Compound	Case	Theory	Remark	Result
the reaction WO2Cl2* + B* → WO2Cl* + BCl* on W(110)	-	harmonic transition-state theory on rev-vdW-DF2	this method missed its lab check on barriers; a pose with a barely broken bond is lower	log10 of the forward rate constant in s⁻¹ (200 °C, per site at unit coverages) 7.5; log10 of the forward rate constant in s⁻¹ (300 °C, per site at unit coverages) 8.4; log10 of the forward rate constant in s⁻¹ (400 °C, per site at unit coverages) 9.1
decomposition of adsorbed RhF to Rh and F adatoms on Rh(111) precovered with 6.0 × 10¹⁴ N atoms/cm²	surface cell area 1.01 nm²	harmonic transition-state theory on r2SCAN+rVV10//rev-vdW-DF2	the same calculation in rev-vdW-DF2 missed its lab check on clean surfaces' barriers; the layer has a lower arrangement that the search missed; the slab's lower magnetic state isn't used	log10 of the forward rate constant in s⁻¹ (200 °C) 4.6; log10 of the forward rate constant in s⁻¹ (300 °C) 6.0; log10 of the forward rate constant in s⁻¹ (400 °C) 6.9; log10 of the backward rate constant in s⁻¹ (300 °C, per site at unit coverages) 8.7
reaction AlH2(Me-amd)* → AlH(Me-amd)* + H* on Ru(0001)	Me-amd: N,N'-dimethylacetamidinate	harmonic transition-state theory on optB88-vdW//rev-vdW-DF2	the same calculation in rev-vdW-DF2 missed its lab check on barriers	log10 of the forward rate constant in s⁻¹ (200 °C) 13.0; log10 of the forward rate constant in s⁻¹ (300 °C) 13.0; log10 of the forward rate constant in s⁻¹ (400 °C) 13.1; log10 of the backward rate constant in s⁻¹ (300 °C, per site at unit coverages) 12.6; log10 of the reaction probability per collision from the gas (300 °C) 0.0
the reaction TaNBr2* + H* → TaNBr* + HBr* on N-terminated ε-TaN(10-11)	-	harmonic transition-state theory on optB88-vdW//rev-vdW-DF2	the same calculation in rev-vdW-DF2 missed its lab check on barriers; only an estimate, as no saddle converged	log10 of the forward rate constant in s⁻¹ (200 °C, per site at unit coverages) -14.5; log10 of the forward rate constant in s⁻¹ (300 °C, per site at unit coverages) -9.5; log10 of the forward rate constant in s⁻¹ (400 °C, per site at unit coverages) -5.9
loss of one H atom from adsorbed CH2CCHC to the surface, forming CHCCHC* and H*, on Al-terminated CuAl2(001) (θ phase)	-	harmonic transition-state theory on rev-vdW-DF2	this method missed its lab check on barriers; the surface itself rearranges	log10 of the forward rate constant in s⁻¹ (200 °C) 0.5; log10 of the forward rate constant in s⁻¹ (300 °C) 2.7; log10 of the forward rate constant in s⁻¹ (400 °C) 4.3; log10 of the backward rate constant in s⁻¹ (300 °C, per site at unit coverages) 8.8
reaction AlCpCl2* → AlCl2* + (Cp)* on Al/Ni-terminated NiAl(110)	-	harmonic transition-state theory on rev-vdW-DF2	this method missed its lab check on barriers	log10 of the forward rate constant in s⁻¹ (200 °C) 9.6; log10 of the forward rate constant in s⁻¹ (300 °C) 10.0; log10 of the forward rate constant in s⁻¹ (400 °C) 10.2; log10 of the backward rate constant in s⁻¹ (300 °C, per site at unit coverages) 10.0; log10 of the reaction probability per collision from the gas (300 °C) 0.0
Al(CH3)2* fragmentation step giving Al(CH3)* + CH3* on an Cu(111) slab	-	harmonic transition-state theory on r2SCAN+rVV10//rev-vdW-DF2	the same calculation in rev-vdW-DF2 missed its lab check on barriers	log10 of the forward rate constant in s⁻¹ (200 °C) 6.5; log10 of the forward rate constant in s⁻¹ (300 °C) 7.4; log10 of the forward rate constant in s⁻¹ (400 °C) 8.0; log10 of the backward rate constant in s⁻¹ (300 °C, per site at unit coverages) 9.2
dissociation of adsorbed CH3C(O)2CHC(CH3)O into adsorbed acetylacetonate and adsorbed O on Ir(111)	acac: acetylacetonate	harmonic transition-state theory on r2SCAN+rVV10//rev-vdW-DF2	the same calculation in rev-vdW-DF2 missed its lab check on barriers	log10 of the forward rate constant in s⁻¹ (200 °C) 4.1; log10 of the forward rate constant in s⁻¹ (300 °C) 5.6; log10 of the forward rate constant in s⁻¹ (400 °C) 6.7; log10 of the backward rate constant in s⁻¹ (300 °C, per site at unit coverages) 3.7
splitting of chemisorbed SiHF into adsorbed SiF and a hydrogen adatom on Si-terminated WSi2(112) with the tetragonal structure	-	harmonic transition-state theory on RPBE//rev-vdW-DF2	the surface itself rearranges; the barrier may be too low, as DFT didn't follow the whole path	log10 of the forward rate constant in s⁻¹ (200 °C) 5.7; log10 of the forward rate constant in s⁻¹ (300 °C) 6.9; log10 of the forward rate constant in s⁻¹ (400 °C) 7.8; log10 of the backward rate constant in s⁻¹ (300 °C, per site at unit coverages) 5.6
loss of one H atom from adsorbed CHC to the Mo(321) surface, leaving C2* and H*	-	harmonic transition-state theory on r2SCAN+rVV10//rev-vdW-DF2	the same calculation in rev-vdW-DF2 missed its lab check on barriers	log10 of the forward rate constant in s⁻¹ (200 °C) 6.5; log10 of the forward rate constant in s⁻¹ (300 °C) 7.7; log10 of the forward rate constant in s⁻¹ (400 °C) 8.5; log10 of the backward rate constant in s⁻¹ (300 °C, per site at unit coverages) 3.9
Ti(NH)I(ads) → Ti(NH)(ads) + I(ads) on TiN(100) with mixed N/Ti termination	-	harmonic transition-state theory on optB88-vdW//rev-vdW-DF2	the same calculation in rev-vdW-DF2 missed its lab check on barriers	log10 of the forward rate constant in s⁻¹ (200 °C) -0.5; log10 of the forward rate constant in s⁻¹ (300 °C) 1.7; log10 of the forward rate constant in s⁻¹ (400 °C) 3.3; log10 of the backward rate constant in s⁻¹ (300 °C, per site at unit coverages) 12.3
the reaction SiF3CH3* → SiF2CH3* + F* on Si-terminated CoSi2(111)	-	harmonic transition-state theory on rev-vdW-DF2	this method missed its lab check on barriers	log10 of the forward rate constant in s⁻¹ (200 °C) 0.4; log10 of the forward rate constant in s⁻¹ (300 °C) 2.4; log10 of the forward rate constant in s⁻¹ (400 °C) 3.8; log10 of the backward rate constant in s⁻¹ (300 °C, per site at unit coverages) 1.6; log10 of the reaction probability per collision from the gas (300 °C) -10.9